compound & symmetry & method & mean atomic volume [Å3/atom] \\
\hline
CsNaCd$_{2}$Sb$_{2}$ & P$\bar{3}$m1 & vdW-DF3-opt2 & 32.1 \\